Computed values

Calculations on GeSbAsSe5 in Pnma with r2SCAN+rVV10 yield a net magnetization of 0.0 μ_B/atom. With r2SCAN+rVV10, we obtain for Cu2Fe2WS5 in Cmcm a net magnetization of 0.0 μ_B/atom. With r2SCAN+U, we obtain for LaNiInRuO6 in P2_1 a net magnetization of 0.0 μ_B/atom. With HSE, we obtain for MnFe2IrO6 in P1 a net magnetization of 0.4 μ_B/atom. With r²SCAN, we obtain for Si3BN5 in P-3 a net magnetization of 0.0 μ_B/atom. With r2SCAN+rVV10, we obtain for La2ZnNiS6 in P2_12_12_1 a net magnetization of 0.0 μ_B/atom. With r²SCAN, we obtain for La2ZrO5 in Pmmn a net magnetization of 0.0 μ_B/atom. Calculations on Ba3V4Ag3 in Pmma with r²SCAN yield a net magnetization of 0.0 μ_B/atom. With r²SCAN, we obtain for Nb2Tc in I4/mmm a net magnetization of 0.0 μ_B/atom. Calculations on ReB2-type MnB2 in P6_3/mmc with r²SCAN yield a net magnetization of 0.0 μ_B/atom. In experiments on MnB2 (AlB2 type, P6/mmm), the saturation moment per atom is 0.0833 μB (bulk magnetic measurements). Calculations on CaBiFeO4 in P2_1/c with r2SCAN+U yield a net magnetization of 0.0 μ_B/atom. With r²SCAN, we obtain for BiGaO3 in R3c a net magnetization of 0.0 μ_B/atom. Calculations on CuAsSe2 in P3m1 with r2SCAN+rVV10 yield a net magnetization of 0.0 μ_B/atom. With r²SCAN, we obtain for Ag2Zn3O4 in Pna21 a net magnetization of 0.0 μ_B/atom. With r²SCAN, we obtain for Mg6As in C2/m a net magnetization of 0.0 μ_B/atom. With r²SCAN, we obtain for Ba2PtSiO6 in Fddd a net magnetization of 0.0 μ_B/atom.